Simulation summary

| Formula | System | Functional | Remark | Result |
|---|---|---|---|---|
| near-interface Zn_Si in an a-SiO<sub>2</sub>/a-InGaZnO<sub>4</sub> stack | site in the amorphous SiO<sub>2</sub> film, 1.1 Å off interface 1, CN = 4 (O) | HSE | one site in one model | integrated spin density in charge state +2 0.00 μ_B; distance from the Zn atom to its nearest bonded neighbor, O, in the +2 charge state 1.800 Å; partial charge of the zinc atom from intrinsic atomic orbitals, charge state +2 1.49 e |
| nitrogen-vacancy–fluorine complex near the interface of Si<sub>3</sub>N<sub>4</sub>-capped polar GaN | at a depth of 3.9 Å in GaN, measured from interface 1 between its Ga face (0001) and Si<sub>3</sub>N<sub>4</sub> | HSE | one site in one model | integrated spin density in charge state +1 1 μ_B; distance from the F atom to its nearest bonded neighbor, Ga, in the +1 charge state 2.011 Å; partial charge of the fluorine atom from intrinsic atomic orbitals, charge state +1 -0.42 e; largest local magnetic moment by Hirshfeld analysis, on Ga, charge state +1 0.35 μ_B |